Simulation summary

compound  space group  functional  remark  result
HgBeO2  P1, #1  r2SCAN+rVV10  -  mean atomic volume 11.9 Å³ per atom
W2FeSn  I4/mmm, #139  r2SCAN  -  mean atomic volume 17.0 Å³ per atom
Nb4BeSi  P4/mcc  the RPA on the bulk modulus (on r2SCAN's orbitals)  -  bulk modulus in the random-phase approximation 187 GPa
CrVO3  P1, #1  r2SCAN+U  -  mean atomic volume 9.9 Å³ per atom
YTiRuO6  P-31c, #163  r2SCAN  -  K0 168 GPa
AgRuO(PO4)  Pnna, #52  r2SCAN+rVV10  -  formation energy -1.52 eV atom⁻¹
Mn5Ge  Cmmm, #65  r2SCAN  -  formation energy -0.09 eV atom⁻¹
(ClO2F)2·HF  P1, #1  r2SCAN+rVV10  -  K0 11 GPa
ordered Cs2SbI1.5Cl4.5  P4mm, #99  HSEsol  -  total magnetic moment per atom 0.00 μB/atom
Co3AsP  P2_1/m, #11  r2SCAN+rVV10  -  D_calc 7.13 g/cm3; signed distance to the hull of all other phases (positive above) 145 meV per atom; cohesive energy Ec 4.54 eV atom⁻¹; DOS at EF 0.40 per eV per atom
CrTa2S2  I4/mmm, #139  r2SCAN  -  total magnetic moment per atom 0.00 μB/atom
Bi2CoSnO6  P2_1/c, #14  r2SCAN+U+rVV10  -  formation energy -1.53 eV atom⁻¹
Ba8Sc2Cr4Hf5V2As2O20  P4/mmm  PBEsol  the magnetic order is undecided  site magnetic moment (max.) 0.95 μ_B; magnetic polarization J 0.07 T; magnitude of the spin polarisation P at the Fermi energy 48 %
Cr2NiIn  P4mm, #99  r2SCAN  -  D_calc 7.85 g/cm3; signed distance to the hull of all other phases (positive above) 181 meV per atom; cohesive energy Ec 3.44 eV atom⁻¹; DOS at EF 0.53 per eV per atom
Y2Si5  P-1  r2SCAN  -  D_calc 3.76 g/cm3; signed distance to the hull of all other phases (positive above) 50 meV per atom; cohesive energy Ec 5.01 eV atom⁻¹; DOS at EF 0.24 per eV per atom
Ru2Cu4Si  Cmc2_1, #36  r2SCAN  the magnetic order is undecided  site magnetic moment (max.) 0.80 μ_B; magnetic polarization J 0.00 T; magnitude of the spin polarisation P at the Fermi energy 0.00 %; min(E_non-FM) − EFM -3 meV per magnetic atom
MnFe4In5O15  Cmcm, #63  r2SCAN+U  -  D_calc 6.15 g/cm3; signed distance to the hull of all other phases (positive above) 7 meV per atom
Ag2RhHfO5  P1, #1  r2SCAN  -  calculated bandgap 0.00 eV
Pr2Cd3Sb4  C2/c, #15  r2SCAN+rVV10  -  formation energy -0.69 eV atom⁻¹
NaHg4SbSe3  P-43m, #215  r2SCAN+rVV10  -  calculated bandgap 0.00 eV
cubic BAs  F-43m, #216  diffusion Monte Carlo on cohesion (with LDA's fixed nodes, against r2SCAN)  -  diffusion Monte Carlo correction to the cohesive energy 0.01 eV atom⁻¹
CoNi2Cu2  R-3m, #166  r2SCAN  -  formation energy 0.02 eV atom⁻¹
TaMoO  P63/mmc  r2SCAN  -  D_calc 10.20 g/cm3; signed distance to the hull of all other phases (positive above) 341 meV per atom; cohesive energy Ec 6.68 eV atom⁻¹; DOS at EF 0.41 per eV per atom
CdCoFe2V2O10  Pmn2_1, #31  r2SCAN  the magnetic order is undecided  total magnetic moment per atom 0.00 μB/atom